{"compound": "BaNaSeF", "space_group": "P4/nmm", "system": "start: HSE06", "method": "G0W0@HSE06", "minimum direct G0W0 band gap (HSE06 starting point) [eV]": 5.03, "smallest vertical gap relative to the band gap Eg, both from HSE06-based G₀W₀ [eV]": 0.00}
{"compound": "chalcopyrite CdSiAs2", "space_group": "I-42d", "system": "start: HSE06", "method": "G0W0@HSE06", "minimum direct G0W0 band gap (HSE06 starting point) [eV]": 1.77, "smallest vertical gap relative to the band gap Eg, both from HSE06-based G₀W₀ [eV]": 0.00, "experimental value": "band gap = 1.55 eV (chalcopyrite)"}